DFT results

According to r²SCAN, Cr₂PdNiNa₄F₁₄ (C2/m) (remark: doubtful: it includes the strain energy of another functional's geometry) has an excess enthalpy over a mechanical mixture of Imma Na₂NiCrF₇ and Imma Na₂PdCrF₇ of -106.9 meV atom⁻¹.
At the SCAN+rVV10 level, RbCsH₂Br₂Cl₂ (C2) shows a cell volume per atom of 29.8 Å³/atom.
According to rMS-RPBEl, the (010) facet of Ga₂AgSc₂ (C2/m) (8.5-Å-thick slab) has a near-Fermi-level density of states (DOS, window half-width ≈ 0.2 eV) of 0.810 states/eV per atom.
According to r²SCAN, S substituting for Te (next to 1 Ge and 2 Sb) in a sheet of GeSbTe3 (8.33% S) (remark: doubtful) has a vacuum work function of 5.16 eV.
At the GAM level, Ni-site Cu (Cu_Ni) (next to 8 Fe and 4 Ni) in Ni₃PtFe₃ (I4mm) (1 in every 15 substituted) shows a near-Fermi-level density of states (DOS, window half-width ≈ 0.4 eV) of 0.996 states/eV per atom, a spin polarisation in the vicinity of the Fermi level of -66.23 %, a M_tot per cell of 53.62 Bohr magnetons and a highest spin magnetic moment among all atomic sites of 2.926 Bohr magnetons.
At the HSEsol level, Ni₃Cu₃Sc₅Mg (Imm2) shows a near-Fermi-level density of states (DOS, window half-width ≈ 0.4 eV) of 0.510 states/eV per atom.
According to PET-MAD-S 1.6 (machine-learned potential), TlAsF₆ (R3̄) has an E_form of -2.36 eV/atom.
At the TM level, a two-dimensional crystal of GaTaOCl₄ (C2) (layer count 3) shows an ionization energy of 6.91 eV.
According to GGA-PBEsol, CuSc₂Y (Cmcm) (remark: without LO-TO splitting) has a highest optical phonon frequency at Γ of 246 1/cm.
At the SevenNet-0 (machine-learned potential) level, Pt-site Zn (Zn_Pt) in PtTa (Pmma) (1 in every 16 substituted) shows a substitutional energy of 1.13 eV.
At the GGA-PBEsol level, Sc₄S₅Se (C2/m) shows a polycrystalline shear modulus in the Voigt-Reuss-Hill approximation of 31.45 GPa, a VRH-averaged elastic modulus E of 78.83 GPa, a Voigt-Reuss-Hill Poisson ratio ν_VRH of 0.253, an isotropic aggregate VP of 5.409 km/s, a polycrystalline shear wave velocity of 3.109 km/s and a Debye temperature from elastic constants of 370.3 K.
At the rev-vdW-DF2 level, a neutral vacant Se site (Va_Se) (site 6 of 7) in W₃TaSe₇Te (P3m1) (48 atoms per supercell) shows a near-Fermi-level density of states (DOS, window half-width ≈ 0.4 eV) of 0.288 states/eV per atom.
At the r²SCAN+D3(BJ) level, HfZr2S3Se3 (Cm) shows a cell volume per atom of 24.0 Å³/atom.
According to TM, the (112̄0) facet of In₃Te (R3̄m) (6.2-Å-thick slab) has a vacuum work function of 3.94 eV.
According to HISS, PbIrNb (F4̄3m) has a cell volume per atom of 20.2 Å³/atom.
According to GGA-PBEsol, Pt-site Mn (Mn_Pt) in hexagonal SnPt (x_Mn = 25%) has a near-Fermi-level density of states (DOS, window half-width ≈ 0.4 eV) of 0.429 states/eV per atom, a spin polarisation in the vicinity of the Fermi level of -7.99 %, a M_tot per cell of 3.067 Bohr magnetons and a highest spin magnetic moment among all atomic sites of 3.172 Bohr magnetons.
According to BEEF-vdW, the (001) surface of K2MgH4 (I4/mmm) (20.1 Å film) has a conduction band minimum below the vacuum level of 1.49 eV.
According to GGA-PBEsol, Mg-site Ga (Ga_Mg) (site 2 of 2) in V₂Mg₃O₈ (Cmce) (1 in every 6 substituted) has a M_tot per cell of 1 Bohr magnetons and a highest spin magnetic moment among all atomic sites of 0.231 Bohr magnetons.
At the HISS level, Hf₅Sc₃P₈ (R3̄m) shows a near-Fermi-level density of states (DOS, window half-width ≈ 0.4 eV) of 0.278 states/eV per atom, a polycrystalline shear modulus in the Voigt-Reuss-Hill approximation of 91.98 GPa, a VRH-averaged elastic modulus E of 226.2 GPa, a stiffness matrix element C11 of 256.0 GPa, a stiffness matrix element C12 of 66.99 GPa and a stiffness matrix element C13 of 95.20 GPa.
At the MACE-MPA-0+D3(BJ) (machine-learned potential) level, a two-dimensional crystal of TiZrS₄ (P2/m) (layer count 2) shows an energy of cleavage of 0.44 J m-2.
At the GGA-PBEsol level, Zn₄Sc₂YMg (R3̄m) shows a stiffness matrix element C33 of 105.7 GPa, a stiffness matrix element C44 of 35.17 GPa and a Voigt-Reuss-Hill Poisson ratio ν_VRH of 0.295.
At the r²SCAN+SOC level, AuIn8 (I4/mmm) shows a theoretical energy gap of 0.00 eV.
According to LDA, neutral antisite Rh on the Ir sublattice (Rh_Ir) in Rh₃IrCa₂ (R3̄m) (24-site supercell, all Δμ = 0 relative to the elemental phases) (remark: doubtful: it includes the strain energy of another functional's geometry) has a defect formation energy of 0.05 eV.
According to PET-OMat-S (machine-learned potential), the (001) facet of Pt₅Rh₂ (C2/m) (6.1-Å-thick slab) has an E_surf of 2.09 J m-2.
At the r²SCAN level, Nb3Te (Pm-3n) shows a compression modulus of 176 GPa.
According to mBEEF, Bi₂Mg₂Ba (I4/mmm) has a CBM effective mass of 0.22 m_0.
At the r²SCAN+D3(BJ)+SOC level, a neutral Zr vacancy (site 2 of 2) in Hf3Zr2Se6Te4 (P3m1) (45-atom cell) shows a near-Fermi-level density of states (DOS, window half-width ≈ 0.4 eV) of 0.174 states/eV per atom.
According to GGA-PBEsol, Mg3CdHgSeTe4 (Cm) has a cell volume per atom of 32.3 Å³/atom.
According to TPSS, a two-dimensional crystal of HRhS₂ (Pmn2₁) (layer count 2) has a theoretical energy gap of 0.67 eV.
At the r²SCAN level, LuScPd2 (Immm) shows a cell volume per atom of 18.9 Å³/atom.
According to TM, Hf-site Sn (Sn_Hf) in rock-salt HfC (Fm3̄m) (1 in every 16 substituted) has a near-Fermi-level density of states (DOS, window half-width ≈ 0.4 eV) of 0.153 states/eV per atom.
According to r²SCAN, the (110) facet of Ni₃Co (P4/mmm) (6.9-Å-thick slab) has a magnetic moment per atom of 1.02 μ_B/atom.